Computed values

| formula | space group | case | functional | remark | result |
|---|---|---|---|---|---|
| monoclinic ordered ScAl₀.₅In₀.₅O₃ | P2₁/c | - | r²SCAN | - | volume per atom 10.6 A^3/atom |
| CaLaNi2As2 | P-3m1 | - | r²SCAN | - | room-temperature resistivity 19.6 μΩ-cm |
| Mg3BeSe4 | P-43m | - | GGA-PBEsol | - | bulk modulus B 54 GPa |
| alpha′-Ag₃In | Pm-3m | +0.5% strain applied along the [111] axis | HISS | - | calculated energy band gap 0.00 eV |
| NbOsBi | F-43m | on the lattice of NbOsSb | GGA-PBEsol | - | lowest q = 0 optical phonon frequency ν_opt (minus sign if imaginary) 178.1 1/cm |
| cubic SrTeF₆ | Fm-3m | - | DD-r2SCANH | - | calculated lowest direct band-gap energy E_dir 8.419 eV |
| rhombohedral aluminium oxide | R3m | under biaxial strain of +3% in the (0001) plane, other dimensions fixed | BLYP+D3(BJ) | - | E(ε) − E(0) 27.47 meV/atom; direction-averaged in-plane stress σ_ip (positive for tension) 14.70 GPa |
| orthorhombic tantalum niobium carbide TaNbC | Fmmm | - | GGA-PBEsol | - | lowest q = 0 optical phonon frequency ν_opt (minus sign if imaginary) 146.8 1/cm |
| orthorhombic ordered Hf₀.₇₅Ti₀.₂₅O₂ | Immm | - | r²SCAN | - | mass density 8.191 g cm⁻³; ⟨d_NN⟩ 2.015 angstrom; lattice parameter a 6.314 angstrom; b 6.756 angstrom; unit cell dimension c 6.761 angstrom; mean distance between the titanium site and the 6 closest atoms 1.988 angstrom |
| Ba2AgAuO4 | C2/m | - | r²SCAN | - | average distance d_avg from Ba to the 6 nearest atoms 2.723 angstrom |
| tetragonal strontium ruthenium rhodium silicide Sr₂RuRhSi₂ | P-4m2 | - | GGA-PBEsol | - | lattice parameter a 4.175 angstrom; unit cell dimension c 7.735 angstrom; mass density 5.363 g cm⁻³; ⟨d_NN⟩ 2.660 angstrom |
| rhombohedral tantalum molybdenum nitride Ta₂MoN₃ | R32 | - | r²SCAN | - | E_form -1.03 eV atom⁻¹ |
| NaO2Cl | C2/c | -0.5% uniaxial strain along [001] | r²SCAN | - | longest Na bond length in the first coordination shell 2.498 angstrom; average lateral strain 0.137 % |
| rhombohedral yttrium nickel germanide YNi₂Ge | R-3m | - | HSE06 | - | θ_D from the mean sound velocity 329.1 K |
| TaWZr2C4 | Pmm2 | - | r2SCAN-L | - | volume per atom 12.3 A^3/atom |
| hexagonal magnesium boron nitride | P6₃/mmc | +0.8% (10-10) biaxial strain | PET-OMat-S (machine-learned potential) | - | E(ε) − E(0) 0.912 meV/atom; direction-averaged in-plane stress σ_ip (positive for tension) 1.401 GPa |
| orthorhombic radium calcium oxide Ra₃CaO₄ | Cmmm | - | r²SCAN | - | mass density 7.704 g cm⁻³; ⟨d_NN⟩ 2.651 angstrom; lattice parameter a 7.806 angstrom; b 11.00 angstrom; unit cell dimension c 3.925 angstrom; mean distance between the calcium site and the 6 closest atoms 2.627 angstrom |
| trigonal hafnium tantalum gallium nitride HfTa₃Ga₂N₂ | P3m1 | - | r²SCAN | - | volume per atom 14.0 A^3/atom |
| monoclinic ordered CsNaMg₀.₅Zn₀.₅O₂ | C2 | - | r2SCAN-L | doubtful | directional harmonic mean hole mass ⟨1/m_h*⟩⁻¹ 2.167 mₑ |
| tetragonal yttrium indium scandium telluride YInSc₂Te₂ | P4mm | - | GGA-PBEsol | doubtful: the cell is unstable against strain in DFT | C11 50.16 GPa; C12 68.17 GPa; C13 47.02 GPa; C33 91.73 GPa; C44 -90.76 GPa |
| orthorhombic Li₆TePo₂ | Immm | - | r²SCAN | - | directional harmonic mean hole mass ⟨1/m_h*⟩⁻¹ 0.428 mₑ; highest Gamma-point phonon wavenumber of the calculated cell 349.1 1/cm |
| GeSi2 | P-3m1 | -1.5% biaxial strain in the (0001) plane | WC | - | E(ε) − E(0) 6.244 meV/atom; direction-averaged in-plane stress σ_ip (positive for tension) -3.223 GPa |
| La3ZnIn2 | P4/mmm | - | GGA-PBEsol | - | lowest q = 0 optical phonon frequency ν_opt (minus sign if imaginary) 61.23 1/cm |
| orthorhombic CsTlSnCl₅Br | Imm2 | - | mBEEF | - | conduction-band effective mass 0.61 mₑ |